Calculated properties

## ordered BeSn0.5Ge0.5P2 (I-4)
r2SCAN results
Pugh's ratio B/G: 1.37
longitudinal sound velocity vL: 6.71 km/s
sound velocity vT (shear mode): 4.08 km/s
average sound velocity: 4.51 km/s
ΘD: 506 K
κL,min: 1.2 W m⁻¹ K⁻¹

## FeRuRh6 (P4/mmm)
r2SCAN results
remark: metallic, and in good metals electrons carry most of the heat
Pugh's ratio B/G: 1.72
longitudinal sound velocity vL: 6.33 km/s
sound velocity vT (shear mode): 3.62 km/s
average sound velocity: 4.02 km/s
ΘD: 502 K
κL,min: 1.3 W m⁻¹ K⁻¹